DFT results

1. heavily antimony-doped ZnTe (F-43m, 1.1×10²¹ dopant atoms/cm³ on 6.25% of the tellurium sites), regular array of uncharged dopant atoms, r2SCAN+rVV10-optimized cell of the undoped host, spin-orbit effects omitted: TASK on r2SCAN geometries (remark: the same calculation in HSE06 missed its lab check; the mass is rough, as the band is strongly mixed) optical effective mass of the holes 0.525 m_e, unscreened plasma energy 1.71 eV
2. GaN (P63mc), interstitial O at the threading edge (a-type) dislocation, Burgers vector 1/3⟨11-20⟩, line along [0001], glide plane (1-100), core structure: 8 ring, one defect per 10.4 Å of line: HSE06 on r2SCAN geometries (remark: not checked against measurements) most stable charge state (at the core, Fermi level at mid-gap) 0.00 e, most stable charge state (in the bulk, Fermi level at mid-gap) 0.00 e, transition level above the bulk valence band (+2/0, at the core) 1.05 eV, transition level above the bulk valence band (+2/0, in the bulk) 1.50 eV, transition level above the bulk valence band (0/-2, in the bulk) 2.81 eV